DFT results

ThIrSi in I41md
functional: r2SCAN
magnetic moment per atom: 0.00 μB/atom

Na2LiPO4 in I-4
functional: r2SCAN+rVV10
V/N: 11.3 Å3/atom

RbPt3B in P6/mmm
functional: r2SCAN
magnetic moment per atom: 0.00 μB/atom

CdGa3Sb4 in P-43m
functional: r2SCAN
calculated E_g: 0.00 eV

Cs4ThO4 in P42/nmc
functional: r2SCAN
magnetic moment per atom: 0.00 μB/atom

Sr(BrO3)2 in Fdd2
functional: r2SCAN+rVV10
calculated direct band gap: 5.00 eV

IrReAs2Te2 in P-1
functional: r2SCAN+rVV10
calculated direct band gap: 0.54 eV

ScIrAl in Cmcm
functional: r2SCAN
magnetic moment per atom: 0.00 μB/atom

NaInTe in Cmcm
functional: r2SCAN+rVV10, harmonic
highest r2SCAN phonon frequency: 203 cm^-1
largest imaginary phonon frequency (r2SCAN, given as negative, 0 if none): 0 cm^-1
lowest zone-center optical phonon frequency from r2SCAN (imaginary modes shown as negative): 28 cm^-1
r2SCAN Na-projected mean phonon frequency ⟨ω⟩: 118 cm^-1
single-axis r.m.s. atomic displacement √⟨u²⟩ of Na at T = 0 K (r2SCAN meta-GGA): 0.0827 Å
sodium mean force constant ⟨F⟩ calculated with r2SCAN: 20 N/m

Ba3Ti3O6(BO3)2 in P31m
functional: HSE06
calculated E_g: 4.18 eV

BaP2O6 in Pna21
functional: r2SCAN
crystal density: 3.87 g/cm³
decomposition energy ΔE_d (compound minus competing phases): -20 meV atom⁻¹
cohesive energy (E_coh): 5.61 eV/atom
observed: BaP2O6 (amorphous): density = 3.66 g/cm³ (melt-quenched glass)

Cu6SnWS8 in F-43m
functional: HSE06
calculated direct band gap: 1.60 eV

Li2MgGe in Fm-3m
functional: r2SCAN
plasma energy (minimum over polarisation directions): 4.21 eV
total solar absorptance of a smooth, flat surface: 51 %
localized surface plasmon resonance quality factor −ε_1/ε_2 at 250 nm: 1.30
250 nm reflectivity: 66 %
daylight transmittance at a film thickness of 10 nm: 19 %

La2ZnSnO6 in R-3
functional: DD-r2SCANH with spin-orbit coupling
calculated E_g: 5.73 eV

Ca2HgBr6 in P-31m
functional: PBE
magnetic moment per atom: 0.00 μB/atom

BaH(BH4) in R3m
functional: r2SCAN
maximum e_33 over all orientations: 0.78 C/m2
highest effective piezoelectric coefficient d_33 along any direction: 78.7 pC/N
maximum longitudinal piezoelectric voltage coefficient: 538.5 mV m/N
maximum shear piezoelectric coefficient over all crystal orientations: 82.8 pC/N
hydrostatic piezoelectric charge coefficient: 30.5 pC/N
maximum thickness-extensional electromechanical coupling coefficient k_t²: 26.8 %